Calculated properties

Crystal	Symmetry	System	Method	Remark	Result
AlCuLaSi2	No. 119	-	DFT-LDA	-	DOS within ~0.4 eV of E_F 0.387 states/eV per atom
Ba2PN3(110) surface	No. 63	16.4 Å thick layer	GGA-PBEsol	-	ionization potential 2.51 eV
MgVO3	Cmcm	W substituting for V, 1 in 8	GGA-PBEsol	-	substitution energy E_sub 3.02 eV
GaNi2Y	No. 194	neutral C in an interstitial position (C_i), 32-atom supercell, elemental reference states	r²SCAN+rVV10	-	E_form 0.55 eV
MoNb2Ti(110) surface	No. 225	9.1 Å thick layer	r²SCAN	-	DOS within ~0.2 eV of E_F 1.404 states/eV per atom
ZrCaP2	No. 160	-	PET-OMAD-S (machine-learned potential)	-	heat of formation -1.23 eV/atom
ZnRh6Ir	No. 123	neutral Rh vacancy defect (VRh) (next to 8 Rh and 4 Zn), calculated in a cell of 32 atoms	PBEsol+SOC	-	DOS within ~0.4 eV of E_F 1.107 states/eV per atom
In3Au2	No. 164	-	SevenNet-0 (machine-learned potential)	-	bulk elastic modulus 41 GPa
Ac2O3	P-3m1	neutral O vacancy (4-fold site), 30-atom cell, Ac-rich	HSE	doubtful: it includes the strain energy of another functional's geometry	E_form 0.87 eV
NiAg2Cu4	R3m	(11-20) surface, 4.0 Å film	HSEsol	-	computed band gap E_g 0.00 eV
Zn6S3Se2Te	P3m1	neutral Zn vacancy (site 6 of 6), 36-atom cell, from the pure elements	r²SCAN	-	E_form 3.82 eV
lead diselenide(110) surface	No. 205	5.1 Å thick layer	r²SCAN	-	ionization potential 4.89 eV
PtPu	No. 63	-	DFT-LDA	-	DOS within ~0.2 eV of E_F 3.839 states/eV per atom; mean carrier speed at the Fermi energy 0.961 10⁵ m/s; spin polarization ratio near the Fermi energy 86.83 %; largest on-site spin moment 4.762 μB
LiZrSe2	-	(11-20) film, about 11 Å thick	GGA-PBEsol	-	DOS within ~0.2 eV of E_F 0.344 states/eV per atom
Sn3Pd12Nb	No. 123	As-for-Sn substitution (AsSn) (site 2 of 2), 1/6 substitution	r²SCAN	-	DOS within ~0.4 eV of E_F 0.387 states/eV per atom
Zr2FeAl3	R-3m	Hf substituting for Zr, 1 in 8	BEEF-vdW	-	DOS within ~0.4 eV of E_F 0.924 states/eV per atom; spin polarization ratio near the Fermi energy -5.39 %; total magnetic moment per cell 6.58 μB; largest on-site spin moment 2.014 μB
Cu4ZnCdGe2Se8	Amm2	-	BEEF-vdW	-	volume per atom 23.9 Å3/atom
potassium hydrosulfide(11-20) surface	No. 160	12.3 Å thick layer	HSE	-	film thickness t from the outermost nuclear positions 11.03 Å; closest atom–atom distance 1.345 Å
RaAs2O6(11-20) surface	No. 162	9.9 Å thick layer	GGA-PBEsol	doubtful: the cell isn't fully relaxed	ionization potential 6.85 eV
orthorhombic barium disilicide	-	Ti-for-Si substitution (TiSi) (site 2 of 3), 1/16 substitution	r²SCAN	-	total magnetic moment per cell 2 μB; largest on-site spin moment 1.235 μB
ZnMg3Ca	No. 11	-	vdW-DF-cx	doubtful: it relaxed to a cell whose proportions differ from the given one's by over 8%	DOS within ~0.2 eV of E_F 0.414 states/eV per atom
B2CS	No. 122	-	MVS	-	electron band mass 0.34 m₀
NbO-type tungsten mononitride	-	-	r²SCAN	-	DOS within ~0.4 eV of E_F 0.266 states/eV per atom
Zn5CdS3Se3	No. 146	neutral S vacancy defect (VS) (site 1 of 3), calculated in a cell of 24 atoms	ωB97X	-	computed largest E_g near the Fermi energy 6.813 eV; computed E_gap (HOMO-LUMO) 6.813 eV